LiYF4 in I41/a by r2SCAN0 (remark: the highest polar mode's) → ωTO(Γ) 453 cm^-1
layered lithium cobalt oxide in R-3m by HSEsol (remark: the highest polar mode's) → ωTO(Γ) 644 cm^-1
cubic gallium phosphide by PET-OMAD, harmonic, on a structure that the potential relaxed and DFT didn't → ωTO(Γ) 347 cm^-1 [measured: zone-centre TO phonon 366 cm⁻¹ (zincblende, 298 K)]
sphalerite-type cadmium telluride by HSEsol → ωTO(Γ) 144 cm^-1 [measured: zone-centre TO phonon 140 cm⁻¹ (zincblende, 300 K, FIR reflectivity and Raman)]
zinc-blende copper(I) chloride in F-43m by r2SCAN-L → ωTO(Γ) 145 cm^-1 [measured: zone-centre TO phonon 165 cm⁻¹ (γ)]
Cu3N in Pm-3m by r2SCAN0 (remark: the highest polar mode's) → ωTO(Γ) 684 cm^-1
carobbiite (potassium fluoride) by vdW-DF2 → ωTO(Γ) 194 cm^-1 [measured: zone-centre TO phonon 190 cm⁻¹ (cubic)]
tungsten oxytetrachloride in I4 by r²SCAN (remark: the highest polar mode's) → ωTO(Γ) 832 cm^-1
barium orthovanadate in R-3m by HSE (remark: the highest polar mode's) → ωTO(Γ) 899 cm^-1
Ba2CuTeO6 in C2/m by r2SCAN+D3 (remark: the highest polar mode's) → ωTO(Γ) 705 cm^-1
PbF2 in Fm-3m by optB86b-vdW → ωTO(Γ) 113 cm^-1 [measured: zone-centre TO phonon 102 cm⁻¹ (fluorite, 298 K)]
rutile MnF2 in P42/mnm by r²SCAN (remark: the highest polar mode's) → ωTO(Γ) 363 cm^-1
spinel cadmium chromite in Fd-3m by r²SCAN (remark: the highest polar mode's) → ωTO(Γ) 597 cm^-1
rock-salt LiCl in Fm-3m by PBE+D3 → ωTO(Γ) 213 cm^-1 [measured: zone-centre TO phonon 191 cm⁻¹ (table mostly at 300 K)]
TiS3 in P21/m by RPBE (remark: the highest polar mode's) → ωTO(Γ) 550 cm^-1
zinc-blende ZnS in F-43m by optB86b-vdW → ωTO(Γ) 270 cm^-1 [measured: zone-centre TO phonon 274 cm⁻¹ (zincblende)]
sodium trititanate in P21/m by r²SCAN (remark: the highest polar mode's) → ωTO(Γ) 909 cm^-1
2H-tungsten diselenide by revPBE (remark: it relaxed far from the starting structure; the highest polar mode's) → ωTO(Γ) 295 cm^-1
NaCl-type ytterbium telluride by r2SCAN+rVV10 → ωTO(Γ) 123 cm^-1 [measured: zone-centre TO phonon 98 cm⁻¹ (IR)]
rock-salt magnesium sulfide in Fm-3m by GGA-PBEsol → ωTO(Γ) 242 cm^-1 [measured: zone-centre TO phonon 251 cm⁻¹ (NaCl type)]
beta-triniobium octabromide by r2SCAN+D4 (remark: the highest polar mode's) → ωTO(Γ) 300 cm^-1
tarapacaite (potassium chromate) by HSE06+D3 (remark: the highest polar mode's) → ωTO(Γ) 1012 cm^-1
beta-silicon carbide by PET-OMAD, harmonic, on a structure that the potential relaxed and DFT didn't → ωTO(Γ) 782 cm^-1 [measured: zone-centre TO phonon 795 cm⁻¹ (zincblende, Raman)]
rhombohedral cuprous ferrite by r2SCAN+U (remark: the highest polar mode's) → ωTO(Γ) 624 cm^-1